PrLuO3 (Pnma) / DFT-r2SCAN / O 2p electron count per atom (filled states): 4.9 / occupied O 2p band centre relative to the VBM: -1.87 eV
Mo6GaGe (Pm-3) / DFT-r2SCAN / Mo 4d electron count per atom (filled states): 5.3 / molybdenum 4d band centre (filled states only, Fermi level at zero): -2.91 eV / Ga 4s electron count per atom (filled states): 1.0 / gallium 4s band centre (filled states only, Fermi level at zero): -7.95 eV / Ga 4p electron count per atom (filled states): 2.3 / gallium 4p band centre (filled states only, Fermi level at zero): -3.58 eV
C19H11Cl2F3N4O (Cc) / r2SCAN+rVV10 / N 2p electron count per atom (filled states): 3.4 / occupied N 2p band centre relative to the VBM: -4.74 eV / Cl 3p electron count per atom (filled states): 5.0 / occupied Cl 3p band centre relative to the VBM: -3.14 eV / F 2p electron count per atom (filled states): 5.2 / occupied F 2p band centre relative to the VBM: -5.90 eV
Pd2S3 (Cmcm) / r2SCAN+rVV10 / Pd 4d electron count per atom (filled states): 8.9 / occupied Pd 4d band centre relative to the VBM: -3.39 eV / S 3p electron count per atom (filled states): 4.3 / occupied S 3p band centre relative to the VBM: -4.38 eV
trigonal IrCuRb$_{2}$Cl$_{6}$ (P$\bar{3}$m1, trigonal) / r2SCAN+rVV10 / Rb 4p electron count per atom (filled states): 6.0 / occupied Rb 4p band centre relative to the VBM: -11.10 eV / Cu 3d electron count per atom (filled states): 9.9 / occupied Cu 3d band centre relative to the VBM: -0.59 eV / Ir 5d electron count per atom (filled states): 7.5 / occupied Ir 5d band centre relative to the VBM: -3.28 eV
monoclinic BiLaSr$_{2}$O$_{6}$ (C2/m, monoclinic) / DFT-r2SCAN / Bi 6p electron count per atom (filled states): 1.1 / occupied Bi 6p band centre relative to the VBM: -3.41 eV / O 2p electron count per atom (filled states): 5.0 / occupied O 2p band centre relative to the VBM: -1.37 eV
hexagonal Ag$_{4}$Sc$_{3}$Ge$_{2}$ (P$\bar{6}$2m, hexagonal) / DFT-r2SCAN / Ge 4p electron count per atom (filled states): 3.5 / germanium 4p band centre (filled states only, Fermi level at zero): -2.58 eV
hexagonal MoCrSe$_{4}$ (P$\bar{6}$m2, hexagonal) / r2SCAN+rVV10 / Cr 3d electron count per atom (filled states): 5.0 / chromium 3d band centre (filled states only, Fermi level at zero): -2.39 eV / Mo 4d electron count per atom (filled states): 5.2 / molybdenum 4d band centre (filled states only, Fermi level at zero): -2.79 eV / Se 4p electron count per atom (filled states): 4.3 / selenium 4p band centre (filled states only, Fermi level at zero): -3.25 eV
cubic Co$_{22}$B$_{6}$Sb (Fm$\bar{3}$m, cubic) / DFT-r2SCAN / Sb 5p electron count per atom (filled states): 3.5 / antimony 5p band centre (filled states only, Fermi level at zero): -5.67 eV
orthorhombic AuPt$_{6}$Pd$_{5}$ (Immm, orthorhombic) / DFT-r2SCAN / Pd 4d electron count per atom (filled states): 9.2 / palladium 4d band centre (filled states only, Fermi level at zero): -2.71 eV / Pt 5d electron count per atom (filled states): 9.0 / platinum 5d band centre (filled states only, Fermi level at zero): -3.04 eV / Au 5d electron count per atom (filled states): 9.7 / gold 5d band centre (filled states only, Fermi level at zero): -4.32 eV
LaPt5 (P6/mmm) / DFT-r2SCAN / La 5d electron count per atom (filled states): 2.0 / lanthanum 5d band centre (filled states only, Fermi level at zero): -3.40 eV / La 4f electron count per atom (filled states): 0.2 / lanthanum 4f band centre (filled states only, Fermi level at zero): -2.18 eV / Pt 5d electron count per atom (filled states): 8.9 / platinum 5d band centre (filled states only, Fermi level at zero): -3.35 eV
orthorhombic Pd$_{3}$Ni$_{2}$Nb (Cmmm, orthorhombic) / DFT-r2SCAN / Nb 4d electron count per atom (filled states): 4.1 / niobium 4d band centre (filled states only, Fermi level at zero): -3.38 eV / Ni 3d electron count per atom (filled states): 8.9 / nickel 3d band centre (filled states only, Fermi level at zero): -1.50 eV / Pd 4d electron count per atom (filled states): 9.2 / palladium 4d band centre (filled states only, Fermi level at zero): -3.63 eV
monoclinic RuSrN$_{3}$ (P2/m, monoclinic) / DFT-r2SCAN / Ru 4d electron count per atom (filled states): 6.5 / ruthenium 4d band centre (filled states only, Fermi level at zero): -3.20 eV / N 2p electron count per atom (filled states): 3.6 / nitrogen 2p band centre (filled states only, Fermi level at zero): -5.52 eV
orthorhombic K$_{4}$FrCl$_{5}$ (Immm, orthorhombic) / r2SCAN+rVV10 / K 3p electron count per atom (filled states): 6.0 / occupied K 3p band centre relative to the VBM: -11.31 eV / Cl 3p electron count per atom (filled states): 5.8 / occupied Cl 3p band centre relative to the VBM: -0.72 eV
monoclinic ZrInCuTe$_{3}$ (P2$_{1}$/m, monoclinic) / r2SCAN+rVV10 / Cu 3d electron count per atom (filled states): 9.8 / occupied Cu 3d band centre relative to the VBM: -3.04 eV / In 5s electron count per atom (filled states): 1.8 / occupied In 5s band centre relative to the VBM: -3.97 eV / In 5p electron count per atom (filled states): 1.1 / Zr 4d electron count per atom (filled states): 2.9
rhombohedral W$_{5}$V$_{8}$ (R$\bar{3}$m, rhombohedral) / DFT-r2SCAN / V 3d electron count per atom (filled states): 4.0 / vanadium 3d band centre (filled states only, Fermi level at zero): -1.81 eV / W 5d electron count per atom (filled states): 5.0 / tungsten 5d band centre (filled states only, Fermi level at zero): -2.47 eV